Simulation summary

formula  space group  system  observed  theory  remark  result
tetragonal Cs3NbO8  No. 121  -  -  PBEsol  doubtful: two programs disagree under PBEsol  hole mass (harmonic mean over directions) 4.745 m_e
tetragonal Al11Ti5  No. 99  -  -  HSE06  -  density of states within about 0.4 eV of the Fermi level 0.300 states/eV per atom
trigonal As4Ba3Cu2Mg2  No. 164  -  -  SevenNet-l3i5 (machine-learned potential)  -  formation energy -0.86 eV/atom
cubic GeO6PtSr2  No. 225  -  -  PBEsol  -  reflectance at 589 nm 18.34 %; refractive index at 589 nm 2.455; extinction coefficient at 589 nm 0.300; refractive index at 193 nm 1.873; extinction coefficient at 193 nm 0.671
tetragonal CoCr4IrSi2  No. 115  -  -  PBEsol  doubtful  elastic constant C13 190.9 GPa; elastic constant C33 327.6 GPa; elastic constant C44 74.07 GPa; largest spin moment on one atom 1.496 μB; Poisson's ratio (Hill average) 0.354; longitudinal speed of sound in a polycrystal 6.045 km/s
tetragonal Al5Co4W  No. 123  -  -  HSE06  doubtful  volume 12.2 Å³/atom
D023 MnPd3  -  -3% biaxial strain in the (001) plane  -  PBEsol+DMFT  -  largest lasting moment of a d shell in the paramagnet 4.067 μB; largest instantaneous moment of a d shell 4.147 μB
hexagonal B2SeSn4Te  No. 187  -  -  r2SCAN  -  formation energy 0.36 eV/atom
monoclinic As3Fe2Pt2SbZr4  No. 5  -  -  PBEsol  -  mean electron effective mass 0.52 m_e
orthorhombic Ba3O4Sn  No. 38  -  -  SevenNet-0 (machine-learned potential)  -  volume 21.1 Å³/atom
hexagonal Al3CuIrLa3Ni  No. 189  -  -  r2SCAN  -  formation energy -0.61 eV/atom
monoclinic Hf3N5Nb2  No. 12  -  -  r2SCAN  -  lattice constant a 10.63 Å; lattice constant b 3.162 Å; lattice constant c 7.700 Å; density 11.68 g/cm³; mean distance to the nearest neighbour 2.204 Å; β of the conventional cell 119.6 °
orthorhombic Cs2Te3  No. 36  -  -  r2SCAN  -  longest distance from Cs to its first shell of neighbours 4.154 Å
tetragonal Hf2N3Y  No. 139  -  -  AM05  doubtful: it includes the strain energy of another functional's geometry  formation energy -2.01 eV/atom
Eu2Pt6Si  C2/m  -  -  HSE06  doubtful: it includes the strain energy of another functional's geometry  formation energy -0.87 eV/atom
Ce2Co2SiGeH2  P4mm  -  -  r2SCAN  -  volume 14.4 Å³/atom
tetragonal VZn  No. 129  -  -  RPA@r²SCAN  doubtful: it includes the strain energy of another functional's geometry  formation energy 0.00 eV/atom
CuRuFeAl  F-43m  -  -  PBEsol  -  density of states within about 0.2 eV of the Fermi level 0.826 states/eV per atom; mean Fermi velocity 2.776 10⁵ m/s; spin polarisation near the Fermi level -41.08 %; shear modulus (Hill average) 43.66 GPa; Young's modulus (Hill average) 121.6 GPa; elastic constant C11 191.6 GPa
monoclinic In4S4Se  No. 12  -  -  PET-MAD-S 1.6 (machine-learned potential)  without LO-TO splitting  highest zone-center phonon frequency 256 cm-1
MnPd4Ni  P-1  -  -  PBEsol  -  computed band gap 0.00 eV
orthorhombic ordered VCl0.5I2.5  No. 38  -  -  optPBE-vdW  -  net magnetic moment 0.50 μB/atom
triclinic C4H5IN2O  No. 2  -  -  HSE06+D3  -  computed band gap 4.67 eV
tetragonal Nb5S2  No. 139  -  -  rVV10  without LO-TO splitting  highest zone-center phonon frequency 297 cm-1
tetragonal MgMoZr2  No. 123  -  -  PBEsol  -  density of states within about 0.2 eV of the Fermi level 0.935 states/eV per atom; mean Fermi velocity 3.318 10⁵ m/s
tetragonal Al5FeTi4  No. 123  on the lattice of Mn4FeAl5  -  MN15-L  -  density of states within about 0.2 eV of the Fermi level 0.684 states/eV per atom
Mn13Fe3  Amm2  +2.4% biaxial strain in the (100) plane, other dimensions held  -  HSE06  -  computed band gap 0.00 eV
monoclinic Al9NbTi2  No. 12  +2% biaxial strain in the (001) plane  -  PET-MAD-S 1.6 (machine-learned potential)  -  energy relative to the unstrained cell 8.401 meV/atom; mean in-plane stress, positive in tension 4.161 GPa
Al2Te3  Imm2  on the lattice of Ga2Te3  unstrained Al2Te3 (hexagonal, P63mc): band gap 2.2 eV  CAM-B3LYP  -  computed smallest direct gap 4.269 eV
hexagonal AlPt  No. 194  -  -  PET-OMat-S (machine-learned potential)  -  volume 17.0 Å³/atom
orthorhombic CeNi  No. 63  +1% uniaxial strain along [010]  -  PBEsol  -  density of states within about 0.2 eV of the Fermi level 2.180 states/eV per atom; mean Fermi velocity 1.641 10⁵ m/s; energy relative to the unstrained cell 0.134 meV/atom; uniaxial stress, positive in tension 0.309 GPa
monoclinic benzene (C6H6)  P21/c  at 1 GPa  -  PET-OMAD-S+D3(BJ) (machine-learned potential)  -  lowest optical phonon at the zone centre (negative if imaginary) 53.68 cm⁻¹
Fe5CoNi6  Cmmm  -  -  EAM (force field)  -  shear modulus (Hill average) 56.55 GPa; Young's modulus (Hill average) 150.2 GPa; Poisson's ratio (Hill average) 0.328; longitudinal speed of sound in a polycrystal 5.103 km/s; transverse speed of sound in a polycrystal 2.581 km/s; elastic Debye temperature 384.4 K